First-principles data

* GaPO₄(01−12) (berlinite structure)/Cr(110) interface: r2SCAN+rVV10 with HSE06 band edges electron barrier 2.65 eV
* P63/mmc MnSb(10-10) on Cmcm Sr2Ta2O7(010): r2SCAN+rVV10 with HSE06 band edges (remark: this method failed a lab check: a barrier's change between two metals on one substrate) electron barrier 1.43 eV, hole barrier 2.92 eV
* film of V₃B₂ on 6H-SiC(000-1): r2SCAN with HSE06 band edges (remark: this method failed its lab check) electron barrier 0.69 eV, hole barrier 2.22 eV
* LaNi5 on α-Ga2O3(0001): r2SCAN with HSE06 band edges (remark: this method failed its lab check) electron barrier 0.91 eV, hole barrier 3.71 eV
* stannite Ag₂ZnSnS₄(001) covered by L21 Co₂FeAl(100): r2SCAN+rVV10 with HSE06 band edges (remark: this method failed a lab check: a barrier's change between two metals on one substrate) electron barrier 0.21 eV, hole barrier 1.12 eV
* NiSi₂(111)/1L-WSe₂ contact: r2SCAN+rVV10 with HSE06 band edges (remark: this method failed a lab check: a barrier's change between two contacts, against spectra) electron barrier 0.938 eV, hole barrier 0.811 eV
* orthorhombic BaBr₂(001) covered by hexagonal WN(0001): r2SCAN+rVV10 with HSE06 band edges (remark: this method failed a lab check: a barrier's change between two metals on one substrate) electron barrier 1.53 eV, hole barrier 3.66 eV
* tetragonal PdS(101) covered by B2 HoMg(110): r2SCAN+rVV10 with HSE06 band edges (remark: this method failed a lab check: a barrier's change between two metals on one substrate; 4f levels left out) electron barrier -0.21 eV, hole barrier 1.09 eV
* film of MoPt₂Si₃ on CdS(0001): r2SCAN with HSE06 band edges (remark: this method failed its lab check) electron barrier 0.29 eV, hole barrier 1.88 eV
* C2/c Cu6Sn5(100) on F-43m ZnSe(110): r2SCAN+rVV10 with HSE06 band edges (remark: this method failed a lab check: a barrier's change between two metals on one substrate) electron barrier 0.81 eV, hole barrier 1.53 eV
* Tl(10-10)/1L-MoSSe (S side down) contact: r2SCAN+rVV10 with HSE06 band edges (remark: this method failed a lab check: a barrier's change between two contacts, against spectra) electron barrier 0.187 eV, hole barrier 1.76 eV
* Fd-3m LiGa(111) on I4/mmm OsAl2(001): r2SCAN+rVV10 with HSE06 band edges (remark: this method failed a lab check: a barrier's change between two metals on one substrate) electron barrier 0.40 eV, hole barrier 0.63 eV
* Cd(0001) on HfO2(−111) (baddeleyite structure): r2SCAN+rVV10 with HSE06 band edges electron barrier 1.42 eV
* P63/mmc Re(10-10) on Pm-3m SrMnO3(111): r2SCAN+rVV10 with HSE06 band edges (remark: this method failed a lab check: a barrier's change between two metals on one substrate) electron barrier 0.38 eV, hole barrier 1.57 eV
* c-BN(110) covered by hexagonal AuSn(10-11): r2SCAN+rVV10 with HSE06 band edges (remark: this method failed a lab check: a barrier's change between two metals on one substrate) electron barrier 2.45 eV, hole barrier 3.34 eV
* film of ZrN on Ge(001): r2SCAN with HSE06 band edges (remark: this method failed its lab check) electron barrier 0.70 eV, hole barrier -0.04 eV
* film of ScGe on AlAs(001): r2SCAN with HSE06 band edges (remark: this method failed its lab check) electron barrier 0.37 eV, hole barrier 1.62 eV
* film of Cd on InGaAs₂(110): r2SCAN with HSE06 band edges (remark: this method failed a lab check: a barrier's change between two contacts on one III–V crystal; this method failed a lab check: a barrier's change between two nitrides or other such compounds on Si or Ge) electron barrier 0.11 eV, hole barrier 0.40 eV
* skutterudite CoSb₃(110) covered by orthorhombic Ag₃Sn(001): r2SCAN+rVV10 with HSE06 band edges (remark: this method failed a lab check: a barrier's change between two metals on one substrate) electron barrier 0.71 eV, hole barrier 0.08 eV
* film of Ni₃Si on Si(001), with Ti segregation: r2SCAN with HSE06 band edges (remark: this method failed its lab check) electron barrier 0.50 eV, hole barrier 0.62 eV
* film of Rh₂Sb on InP(001): r2SCAN with HSE06 band edges (remark: this method failed its lab check) electron barrier 0.26 eV, hole barrier 1.08 eV
* orthorhombic LaFeO₃(110) covered by rhombohedral Sb(0001): r2SCAN+rVV10 with HSE06 band edges (remark: this method failed a lab check: a barrier's change between two metals on one substrate) electron barrier 1.23 eV, hole barrier 2.43 eV
* Hf-ended SrHfO₃(101) (orthorhombic perovskite structure)/Au(111) interface: r2SCAN+rVV10 with HSE06 band edges electron barrier 3.32 eV
* cubic Ge(100) covered by oP₁₀-CrB₄(101): r2SCAN+rVV10 with HSE06 band edges (remark: this method failed a lab check: a barrier's change between two metals on one substrate) electron barrier 0.87 eV, hole barrier -0.20 eV